Computed values

1. orthorhombic AlGaS2Te (space group Pmm2, orthorhombic), under +3% shear between [100] and [001]: SevenNet-l3i5+D3(BJ) (machine-learned potential) energy difference ΔE with respect to the unstrained lattice 1.317 meV per atom, shear stress 0.564 GPa
2. SrNiSO6 (space group P312): r²SCAN electron band mass 2.90 m0